{"compound": "Ni7In2Si8O26", "space_group": "P1", "method": "r2SCAN+U", "V/N [Å^3/atom]": 10.2}
{"compound": "InBeHf3", "space_group": "Pm-3m", "method": "r²SCAN", "V/N [Å^3/atom]": 20.5}